Calculated properties

[r²SCAN] quartz (SiO2) (P3221), vacancy-hydrogen pair (Va_O–H_i), charge state +1 (remark: such values missed their lab check): defect-induced change in the 1s binding energy of one oxygen atom 4.5 Å from the center of the defect (initial-state model, relative to the perfect crystal) = 1.17 eV, defect-induced change in the 1s binding energy of one oxygen atom 6.3 Å from the center of the defect (initial-state model, relative to the perfect crystal) = 1.26 eV
[r²SCAN] monoclinic ZrO2 (P21/c), chlorine replacing oxygen (Cl_O), q = +1, 3-fold coordinated O site, host O–Zr bond lengths 2.05–2.16 Å (remark: such values missed their lab check): O 1s BE shift vs. defect-free bulk in the initial-state approximation (single atom 3.0 Å from the defect centre, 2nd highest in value of 3 environments at this distance) = 0.21 eV, oxygen 1s initial-state core-level shift (CLS) in binding energy with respect to the pristine crystal, for the one atom with the highest value among 3 inequivalent types 3.0 Å from the center of the defect = 0.32 eV, defect-induced change in the 1s binding energy of one oxygen atom 3.3 Å from the center of the defect (initial-state model, relative to the perfect crystal) = 0.17 eV, defect-induced change in the 1s binding energy of one oxygen atom 3.9 Å from the center of the defect (initial-state model, relative to the perfect crystal) = 0.32 eV, defect-induced change in the 1s binding energy of one oxygen atom 4.0 Å from the center of the defect (initial-state model, relative to the perfect crystal) = 0.31 eV, defect-induced change in the 1s binding energy of one oxygen atom 4.3 Å from the center of the defect (initial-state model, relative to the perfect crystal) = 0.39 eV
[r²SCAN] bixbyite Sc2O3, fluorine replacing oxygen (F_O), charge state +1 (remark: such values missed their lab check): defect-induced change in the 1s binding energy of one oxygen atom 4.3 Å from the center of the defect (initial-state model, relative to the perfect crystal) = 0.36 eV
[r²SCAN] monoclinic HfO2 (P21/c), Mg on Hf's site, charge 0 (remark: such values missed their lab check): mean initial-state O 1s binding energy shift of 2 atoms at 2.0 Å from the defect centre, relative to the pristine crystal = -0.48 eV, initial-state O 1s core-level binding-energy shift relative to the perfect crystal (single atom 2.1 Å from the defect center, lower value of the 2 inequivalent sites at that distance) = -0.32 eV, initial-state O 1s core-level shift (CLS, binding-energy scale) from pristine bulk for one atom in the shell 2.1 Å from the defect center, higher in value of the shell's 2 site classes = 1.99 eV, O 1s EB(defective) − EB(pristine), initial state only, single atom, 3rd highest value of 3 kinds of site at 2.3 Å from the defect centre = -0.41 eV, O 1s BE shift vs. defect-free bulk in the initial-state approximation (single atom 2.3 Å from the defect centre, 2nd highest in value of 3 environments at this distance) = -0.18 eV, oxygen 1s initial-state core-level shift (CLS) in binding energy with respect to the pristine crystal, for the one atom with the highest value among 3 inequivalent types 2.3 Å from the center of the defect = 2.36 eV
[r²SCAN] anatase TiO2, vacant oxygen site (Va_O), charge state +2 (remark: such values missed their lab check): defect-induced change in the 1s binding energy of one oxygen atom 0.0 Å from the center of the defect (initial-state model, relative to the perfect crystal) = 0.29 eV, mean initial-state O 1s binding energy shift of 4 atoms at 2.7 Å from the defect centre, relative to the pristine crystal = 0.11 eV, mean initial-state O 1s binding energy shift of 2 atoms at 2.9 Å from the defect centre, relative to the pristine crystal = 0.60 eV, mean initial-state O 1s binding energy shift of 4 atoms at 3.7 Å from the defect centre, relative to the pristine crystal = 0.20 eV, defect-induced change in the 1s binding energy of one oxygen atom 4.3 Å from the center of the defect (initial-state model, relative to the perfect crystal) = 0.17 eV, mean initial-state O 1s binding energy shift of 2 atoms at 4.9 Å from the defect centre, relative to the pristine crystal = 0.57 eV
[r²SCAN] HfZrO4 (Pc), C on O's site next to C on O's site, polar orthorhombic phase, Hf and Zr in alternate (001) planes, charge -2, on the O site with 2 Hf at 2.12 to 2.24 Å and 2 Zr at 2.15 to 2.26 Å and the O site with 2 Zr at 2.03 to 2.16 Å and 1 Hf at 2.13 Å (remark: such values missed their lab check): initial-state O 1s core-level binding-energy shift relative to the perfect crystal (single atom 2.6 Å from the defect center, lower value of the 2 inequivalent sites at that distance) = -0.65 eV, initial-state O 1s core-level shift (CLS, binding-energy scale) from pristine bulk for one atom in the shell 2.6 Å from the defect center, higher in value of the shell's 2 site classes = -0.47 eV, defect-induced change in the 1s binding energy of one oxygen atom 3.0 Å from the center of the defect (initial-state model, relative to the perfect crystal) = -0.31 eV, defect-induced change in the 1s binding energy of one oxygen atom 3.1 Å from the center of the defect (initial-state model, relative to the perfect crystal) = -0.18 eV, mean initial-state O 1s binding energy shift of 2 atoms at 3.2 Å from the defect centre, relative to the pristine crystal = -0.24 eV, defect-induced change in the 1s binding energy of one oxygen atom 3.3 Å from the center of the defect (initial-state model, relative to the perfect crystal) = -0.25 eV
[r²SCAN] sinoite (Si2N2O), vacant nitrogen site (Va_N), charge state -1 (remark: such values missed their lab check): defect-induced change in the 1s binding energy of one oxygen atom 2.5 Å from the center of the defect (initial-state model, relative to the perfect crystal) = -0.90 eV, N 1s EB(defective) − EB(pristine), initial state only, single atom, 3rd highest value of 3 kinds of site at 2.7 Å from the defect centre = -0.89 eV, N 1s BE shift vs. defect-free bulk in the initial-state approximation (single atom 2.7 Å from the defect centre, 2nd highest in value of 3 environments at this distance) = -0.66 eV, nitrogen 1s initial-state core-level shift (CLS) in binding energy with respect to the pristine crystal, for the one atom with the highest value among 3 inequivalent types 2.7 Å from the center of the defect = -0.56 eV, defect-induced change in the 1s binding energy of one oxygen atom 2.7 Å from the center of the defect (initial-state model, relative to the perfect crystal) = -0.69 eV, defect-induced change in the 1s binding energy of one nitrogen atom 2.8 Å from the center of the defect (initial-state model, relative to the perfect crystal) = -1.22 eV
[r²SCAN] zircon-type HfSiO4, fluorine-hydrogen pair (F_O–H_i), charge state 0 (remark: such values missed their lab check): defect-induced change in the 1s binding energy of one oxygen atom 2.3 Å from the center of the defect (initial-state model, relative to the perfect crystal) = 0.01 eV, defect-induced change in the 1s binding energy of one oxygen atom 2.6 Å from the center of the defect (initial-state model, relative to the perfect crystal) = -0.15 eV, initial-state O 1s core-level binding-energy shift relative to the perfect crystal (single atom 2.7 Å from the defect center, lower value of the 2 inequivalent sites at that distance) = 0.00 eV, initial-state O 1s core-level shift (CLS, binding-energy scale) from pristine bulk for one atom in the shell 2.7 Å from the defect center, higher in value of the shell's 2 site classes = 0.06 eV, initial-state O 1s core-level binding-energy shift relative to the perfect crystal (single atom 2.8 Å from the defect center, lower value of the 2 inequivalent sites at that distance) = -0.44 eV, initial-state O 1s core-level binding energy shift relative to the pristine crystal, averaged over 2 atoms at 2.8 Å from the defect center (higher value of 2 inequivalent site types at that distance) = 0.03 eV
[r²SCAN] InGaZnO4 (P2/m), tin-vacancy pair (Sn_Ga–Va_Ga), net charge -2, row-wise ordering of Ga and Zn atoms (remark: such values missed their lab check): defect-induced change in the 1s binding energy of one oxygen atom 1.4 Å from the center of the defect (initial-state model, relative to the perfect crystal) = -1.13 eV, defect-induced change in the 1s binding energy of one oxygen atom 1.8 Å from the center of the defect (initial-state model, relative to the perfect crystal) = -0.88 eV, initial-state ΔEB(O 1s) w.r.t. perfect crystal (avg. of 2 atoms at r = 2.9 Å from defect center, lower-valued of 2 site types at this r) = -1.84 eV, initial-state O 1s core-level binding energy shift relative to the pristine crystal, averaged over 2 atoms at 2.9 Å from the defect center (higher value of 2 inequivalent site types at that distance) = -0.46 eV, initial-state O 1s core-level binding-energy shift relative to the perfect crystal (single atom 3.4 Å from the defect center, lower value of the 2 inequivalent sites at that distance) = -1.65 eV, initial-state O 1s core-level shift (CLS, binding-energy scale) from pristine bulk for one atom in the shell 3.4 Å from the defect center, higher in value of the shell's 2 site classes = -0.38 eV
[r²SCAN] c-In2O3, tellurium replacing oxygen (Te_O), charge state +2 (remark: such values missed their lab check): oxygen 1s initial-state core-level shift (CLS) in binding energy with respect to the pristine crystal, for the one atom with the highest value among 3 inequivalent types 3.3 Å from the center of the defect = 1.08 eV, defect-induced change in the 1s binding energy of one oxygen atom 3.4 Å from the center of the defect (initial-state model, relative to the perfect crystal) = 0.68 eV, defect-induced change in the 1s binding energy of one oxygen atom 3.6 Å from the center of the defect (initial-state model, relative to the perfect crystal) = 0.96 eV, defect-induced change in the 1s binding energy of one oxygen atom 3.9 Å from the center of the defect (initial-state model, relative to the perfect crystal) = 1.12 eV
[r²SCAN] sapphire (Al2O3), chlorine-oxygen pair (Cl_O–O_i), charge state +1 (remark: such values missed their lab check): defect-induced change in the 1s binding energy of one oxygen atom 2.9 Å from the center of the defect (initial-state model, relative to the perfect crystal) = 0.43 eV, defect-induced change in the 1s binding energy of one oxygen atom 3.2 Å from the center of the defect (initial-state model, relative to the perfect crystal) = 0.52 eV, defect-induced change in the 1s binding energy of one oxygen atom 3.5 Å from the center of the defect (initial-state model, relative to the perfect crystal) = 0.26 eV, defect-induced change in the 1s binding energy of one oxygen atom 3.8 Å from the center of the defect (initial-state model, relative to the perfect crystal) = 0.01 eV, defect-induced change in the 1s binding energy of one oxygen atom 5.3 Å from the center of the defect (initial-state model, relative to the perfect crystal) = 0.61 eV
[r²SCAN] β-Ga2O3, fluorine-hydrogen pair (F_O–H_i), q = 0, 3-fold coordinated O site, host O–Ga bond lengths 1.84–1.94 Å (remark: such values missed their lab check): initial-state O 1s core-level binding-energy shift relative to the perfect crystal (single atom 3.5 Å from the defect center, lower value of the 2 inequivalent sites at that distance) = -0.21 eV, initial-state O 1s core-level shift (CLS, binding-energy scale) from pristine bulk for one atom in the shell 3.5 Å from the defect center, higher in value of the shell's 2 site classes = 0.09 eV, defect-induced change in the 1s binding energy of one oxygen atom 3.6 Å from the center of the defect (initial-state model, relative to the perfect crystal) = 0.11 eV
[r²SCAN] cubic Y2O3 (Ia-3), vacancy-hydrogen pair (Va_O–H_i), charge state -1 (remark: such values missed their lab check): defect-induced change in the 1s binding energy of one oxygen atom 4.5 Å from the center of the defect (initial-state model, relative to the perfect crystal) = -0.11 eV, defect-induced change in the 1s binding energy of one oxygen atom 5.1 Å from the center of the defect (initial-state model, relative to the perfect crystal) = -0.32 eV
[r²SCAN] α-quartz GeO2, fluorine replacing oxygen (F_O), charge state +1 (remark: such values missed their lab check): mean initial-state O 1s binding energy shift of 2 atoms at 3.1 Å from the defect centre, relative to the pristine crystal = 0.57 eV, defect-induced change in the 1s binding energy of one oxygen atom 3.3 Å from the center of the defect (initial-state model, relative to the perfect crystal) = 0.61 eV, defect-induced change in the 2p binding energy of one germanium atom 3.5 Å from the center of the defect (initial-state model, relative to the perfect crystal) = 0.69 eV, mean initial-state O 1s binding energy shift of 2 atoms at 3.6 Å from the defect centre, relative to the pristine crystal = 0.48 eV, defect-induced change in the 2p binding energy of one germanium atom 3.6 Å from the center of the defect (initial-state model, relative to the perfect crystal) = 0.51 eV
[r²SCAN] hexagonal La2O3 (P-3m1), N on O's site next to a vacancy of La, charge +2, on the O site with 4 La at 2.37 to 2.45 Å (remark: such values missed their lab check): defect-induced change in the 1s binding energy of one oxygen atom 3.7 Å from the center of the defect (initial-state model, relative to the perfect crystal) = 0.27 eV, defect-induced change in the 1s binding energy of one oxygen atom 3.8 Å from the center of the defect (initial-state model, relative to the perfect crystal) = 0.34 eV, defect-induced change in the 1s binding energy of one oxygen atom 4.0 Å from the center of the defect (initial-state model, relative to the perfect crystal) = -0.13 eV, defect-induced change in the 1s binding energy of one oxygen atom 4.1 Å from the center of the defect (initial-state model, relative to the perfect crystal) = 0.25 eV, defect-induced change in the 1s binding energy of one oxygen atom 4.4 Å from the center of the defect (initial-state model, relative to the perfect crystal) = 0.35 eV, defect-induced change in the 1s binding energy of one oxygen atom 5.5 Å from the center of the defect (initial-state model, relative to the perfect crystal) = 0.40 eV
[r²SCAN] ZrSiO4 (I41/amd), vacant oxygen site (Va_O), charge state 0 (remark: such values missed their lab check): initial-state O 1s core-level binding-energy shift relative to the perfect crystal (single atom 2.4 Å from the defect center, lower value of the 2 inequivalent sites at that distance) = -0.11 eV, initial-state O 1s core-level shift (CLS, binding-energy scale) from pristine bulk for one atom in the shell 2.4 Å from the defect center, higher in value of the shell's 2 site classes = 0.29 eV, mean initial-state O 1s binding energy shift of 2 atoms at 2.7 Å from the defect centre, relative to the pristine crystal = -0.20 eV, initial-state ΔEB(O 1s) w.r.t. perfect crystal (avg. of 2 atoms at r = 2.8 Å from defect center, lower-valued of 2 site types at this r) = 0.04 eV, initial-state O 1s core-level binding energy shift relative to the pristine crystal, averaged over 2 atoms at 2.8 Å from the defect center (higher value of 2 inequivalent site types at that distance) = 0.12 eV, mean initial-state O 1s binding energy shift of 2 atoms at 3.1 Å from the defect centre, relative to the pristine crystal = 0.06 eV